HSE06 run on AgAlS2 in P3m1 finished: stiffness matrix element C44 = 22.34 GPa, polycrystalline Poisson's ratio ν (Hill average) = 0.315, longitudinal wave velocity of the polycrystalline aggregate = 5.323 km/s, polycrystalline transverse sound velocity = 2.769 km/s, θD from elastic constants = 349.9 K